r2SCAN+rVV10 run on SrSnN₂ [I4̄2d] finished: ρ = 5.81 g/cc, energy of cohesion = 4.32 eV atom⁻¹
PBEsol run on Zr₇Zn [P6̄m2] finished: ρ = 6.86 g/cc, DOS at the Fermi level = 0.91 per eV per atom
r2SCAN run on BiTh₂O₂ [I4/mmm] finished: ρ = 11.06 g/cc, energy of cohesion = 6.80 eV atom⁻¹, DOS at the Fermi level = 0.022 per eV per atom
r2SCAN+rVV10 run on TlPN₂ [R32] finished: ρ = 8.52 g/cc, energy of cohesion = 4.12 eV atom⁻¹